DFT results

orthorhombic YZrCu2 in Amm2, keeping the YZrPd2 lattice / r2SCAN / mean nearest-neighbor separation 2.748 Å / mean distance between the copper site and the 9 closest atoms 2.863 Å
monoclinic Ca2BiSbO6 in C2/m, keeping the Ca2InSbO6 lattice / HSE06 / mean nearest-neighbor separation 2.026 Å / mean distance between the bismuth site and the 6 closest atoms 2.255 Å
Sn3S5Se in P31m, +1.5% biaxial strain in the (0001) plane, other dimensions held / r²SCAN+D3(BJ) / mean nearest-neighbor separation 2.593 Å / distance from tin to the closest atom in its first coordination shell 2.579 Å / maximum first-shell Sn–neighbour separation r_max 2.699 Å
V2In in I4/mmm, on the lattice of V2Al / r2SCAN / mean nearest-neighbor separation 2.540 Å / mean distance between the indium site and the 14 closest atoms 2.842 Å
Ca6SeSTe4 in C2/m, on the lattice of Sr6SeSTe4 / r2SCAN / mean nearest-neighbor separation 3.219 Å / mean distance between the calcium site and the 6 closest atoms 3.263 Å
LiBiS2 in R-3m, +1.5% biaxial strain in the (0001) plane, other dimensions held / r2SCAN / mean nearest-neighbor separation 2.787 Å / distance from sulfur to the closest atom in its first coordination shell 2.770 Å / maximum first-shell S–neighbour separation r_max 2.840 Å
PdIn in Pm-3m, +2% biaxial strain in the (111) plane, other dimensions held / r2SCAN / mean nearest-neighbor separation 2.829 Å / distance from palladium to the closest atom in its first coordination shell 2.829 Å / maximum first-shell Pd–neighbour separation r_max 2.879 Å
monoclinic Ca2HfZrAs4 in P2/m, keeping the Ca2HfZrP4 lattice / r2SCAN / mean nearest-neighbor separation 2.724 Å / mean distance between the arsenic site and the 6 closest atoms 2.768 Å
tetragonal La3YSc4Sb4 in I4mm, shear strain of +5.4% between the [001] and [100] directions / r2SCAN / mean nearest-neighbor separation 3.099 Å / distance from scandium to the closest atom in its first coordination shell 3.025 Å / maximum first-shell Sc–neighbour separation r_max 3.183 Å
orthorhombic Mg5Y in Cmmm, shear strain of +3.6% between the [001] and [100] directions / r2SCAN / mean nearest-neighbor separation 3.138 Å / distance from magnesium to the closest atom in its first coordination shell 3.015 Å / maximum first-shell Mg–neighbour separation r_max 3.380 Å
Ta2Si in I4/mcm, +2.4% uniaxial strain along [100], other dimensions held / r2SCAN / mean nearest-neighbor separation 2.609 Å / distance from silicon to the closest atom in its first coordination shell 2.522 Å / maximum first-shell Si–neighbour separation r_max 2.656 Å
orthorhombic perovskite BiInO3 in Pna2_1, +1.5% biaxial strain parallel to (010), zero out-of-plane strain / HSE06 / mean nearest-neighbor separation 2.145 Å / distance from bismuth to the closest atom in its first coordination shell 2.132 Å
monoclinic Mn3ZnS2Te2 in Pm, shear strain of +3.6% between the [001] and [010] directions / HSE06 / mean nearest-neighbor separation 2.480 Å / distance from tellurium to the closest atom in its first coordination shell 2.614 Å / maximum first-shell Te–neighbour separation r_max 2.779 Å
HfMoSn2S8 in C2/m, +1.5% biaxial strain in the (010) plane, other dimensions held / r2SCAN / mean nearest-neighbor separation 2.493 Å / distance from tin to the closest atom in its first coordination shell 2.586 Å / maximum first-shell Sn–neighbour separation r_max 2.628 Å
InGa2 in Fd-3m, on the lattice of MgGa2 / r2SCAN / mean nearest-neighbor separation 2.844 Å / mean distance between the indium site and the 16 closest atoms 3.188 Å
orthorhombic Sn4SiGe5 in Imm2, -3% biaxial strain parallel to (010), zero out-of-plane strain / r2SCAN / mean nearest-neighbor separation 2.509 Å / distance from silicon to the closest atom in its first coordination shell 2.417 Å / maximum first-shell Si–neighbour separation r_max 2.442 Å